Simulation summary

* S_Si at the NiSi(100)/Si(111) interface, impurity sheet density 1.3×10¹⁴ cm⁻²: DFT-r2SCAN (remark: the contact is strongly strained; an idealized interface; this method failed its lab check) relative energy when substituting for Si in the bulk-like region of Si (main interface site = 0) 1.61 eV, energy at the substitutional site in the sixth Si atomic layer relative to the main interface site 1.50 eV, energy for Si-site substitution in the third atomic layer of Si with respect to the main interfacial site 0.61 eV, energy change on moving the impurity from the main interface site to a substitutional site in the second atomic layer of Si 0.18 eV, site energy w.r.t. the main interface site (substitutional, 1st Si atomic layer) 0.00 eV, E<sub>rel</sub> (Si site, NiSi interior, main interface site = 0) 0.97 eV